W18O49 in P2/m / BEEF-vdW / formation energy: -2.12 eV per atom; vs measured: formation enthalpy = -13800 kJ/mol (monoclinic)